Computed values

diamond-cubic germanium (space group #227), Al-N pair (Al_Ge–N_Ge), at the measured lattice, charge 0, C3v symmetry, local vibrational mode: the 3rd highest of 4, shared by the defect's N and Al, 2-fold degenerate by DFT (PBEsol) -> harmonic vibrational frequency (64-site supercell, single k-point) 323 1/cm
SiO2 (amorphous, surface OH: 4.1 nm⁻²), band of the bend of OH bonded to Si (mixed with the motion of the slab's own bonds; the 3rd highest in wavenumber of 3 such; one mode per cell) at the reacting site before the step O-H* + Si(nPr)(OMe)3 → O-Si(OMe)3* + C3H8, 1.5 nm² cell by DFT (PBEsol) (remark: such values missed their lab check in r2SCAN+rVV10; one small patch, and a learned potential made the glass; less sure, as it couples to atoms that were held) -> ω_harm 814 1/cm
hydroxylated α-Al2O3(0001) (15.3 bridging OH/nm²), band of the O-H stretch of hydrogen-bonded OH bonded to two Al (the higher in wavenumber of 2 such; one mode per cell) at the reacting site after the step O-SiMe3* + ZnEt2 → O-ZnEt* + SiMe3Et (earlier: SiMe3(NMe2) binds at O-H and loses NMe2 as HNMe2), 1.4 nm² cell by DFT (PBEsol) (remark: such values missed their lab check in r2SCAN+rVV10; another conformer than in r2SCAN+rVV10; the product may have lower forms) -> ω_harm 3555 1/cm
InGaZnO4 (amorphous, surface OH: 6.9 nm⁻²), band of the twist of SiH2 bonded to N and O (one mode per cell) at the reacting site before the step O-SiH2(NEt2)* + H2O → O-SiH2(OH)* + HNEt2 (earlier: SiH2(NEt2)2 binds at O-H and loses NEt2 as HNEt2), 1.2 nm² cell by DFT (PBEsol) (remark: such values missed their lab check in r2SCAN+rVV10; one small patch, and a learned potential made the glass) -> ω_harm 797 1/cm
β-Si3N4(0001) with 6.0 NH2/nm² and 6.0 NH/nm², band of the skeletal bend at Ru bonded to six C and N (mixed with the skeletal bend at C bonded to O and Ru; skeletal bend at CH bonded to two C and Ru; one mode per cell) at the reacting site after the step Ru(chd)(CO)3 → Ru(chd)(CO)2* + CO (chd = 1,3-cyclohexadiene), 1.5 nm² cell by rev-vdW-DF2 (remark: such values missed their lab check in r2SCAN+rVV10; the product may have lower forms; less sure, as it couples to atoms that were held) -> ω_harm 610 1/cm
cubic zinc monoselenide, H at an interstitial site (H_i), charge -1, C2v symmetry, local vibrational mode: the 2nd highest of 3 by PBEsol at r2SCAN's lattice (remark: the structure may be metastable in r2SCAN) -> harmonic vibrational frequency (64-site supercell, single k-point) 1022 1/cm
ZB indium monophosphide, Be-P pair (Be_In–P_In), charge +1, Cs symmetry, local vibrational mode: the highest of 14 found about its light atoms by HSE06 at r2SCAN's lattice (remark: further local modes may be missing; the cell may be too small) -> harmonic vibrational frequency (64-site supercell, single k-point) 515 1/cm
bare Mo(110), band of the symmetric C-H stretch of CH3 bonded to O (one mode per cell) at the reacting site before the step OMe* → O* + CH3* (earlier: OMe is adsorbed alone), 1.1 nm² cell by r2SCAN+rVV10 (remark: such values missed their lab check in r2SCAN+rVV10) -> ω_harm 2999 1/cm, band position with Morse anharmonic correction 2868 1/cm, harmonic vibrational frequency upon H-to-D isotopic substitution 2144 1/cm
2H-moly disulfide, C-Re pair (C_S–Re_Mo), 2H polytype, at the measured lattice, charge 0, Cs symmetry, local vibrational mode: the 2nd highest of 3 by RPBE -> harmonic vibrational wavenumber 589 1/cm
GaAs(110), clean surface, band of the antisymmetric C-H stretch of CH3 bonded to N (the higher in wavenumber of 2 such; 2 modes per cell) at the reacting site after the step SiMe3(NMe2) → SiMe3* + NMe2*, 1.4 nm² cell by r2SCAN+rVV10 (remark: the product may have lower forms) -> intensity-weighted mean harmonic frequency 3058 1/cm, band position with Morse anharmonic correction 2927 1/cm, harmonic vibrational frequency upon H-to-D isotopic substitution 2262 1/cm
W(110) (clean), band of the skeletal bend at C bonded to Mo and O (mixed with the skeletal bend at Mo bonded to five C and four W; 4 modes per cell) at the reacting site after the step Mo(CO)6 → Mo(CO)5* + CO*, 1.1 nm² cell by rev-vdW-DF2 (remark: such values missed their lab check in r2SCAN+rVV10; the product may have lower forms) -> intensity-weighted mean harmonic frequency 499 1/cm
otherwise hydrogen-terminated Si(110) surface, band of the Si-H stretch of SiH3 bonded to Si (one mode per cell) at the reacting site after the step Si2H6(g) → SiH3* + SiH3* (at two bonded surface atoms (bare Si and bare Ge)), 1.3 nm² cell by rev-vdW-DF2 (remark: the product may have lower forms) -> ω_harm 2175 1/cm
Ru(0001) surface with a (2×2) overlayer of O in hcp hollows at 0.25 ML coverage, band of the bend of CH bonded to two C and Pt (mixed with the C-C stretch of CH bonded to two C and Pt; the 3rd highest in wavenumber of 5 such; 3 modes per cell) at the reacting site after the step Pt(MeCp)Me3 → C9H15Pt* + H* (Pt(MeCp)Me3 dissociates at a C-H bond of the ring's methyl), 1.0 nm² cell by rev-vdW-DF2 (remark: such values missed their lab check in r2SCAN+rVV10; the product may have lower forms) -> intensity-weighted mean harmonic frequency 1030 1/cm
wurtzite zinc monoxide, Cu-N pair (Cu_Zn–N_O), charge -1, C3v symmetry, local vibrational mode: the 2nd highest of 2, degenerate by RPBE at r2SCAN's lattice (remark: its lab check passed, but had no case like this; may lie within the host's longitudinal optical band) -> harmonic vibrational wavenumber 599 1/cm
hexagonal lanthanum sesquioxide (space group #164), Al-Sr pair (Al_La–Sr_La), charge -1, C1 but nearly Cs symmetry, local vibrational mode: the 3rd highest of 4 by HSE06 at r2SCAN's lattice (remark: its lab check passed, but had no case like this) -> harmonic vibrational wavenumber 660 1/cm
Cu2O (red copper oxide) (space group #224), Cl-H pair (Cl_O–H_i), charge 0, C1 symmetry, local vibrational mode: the highest of 3, mainly a stretch of Cu-H by PBEsol at r2SCAN's lattice (remark: the structure may be metastable in r2SCAN; may depend on the cell's size and k-points) -> harmonic vibrational wavenumber 1467 1/cm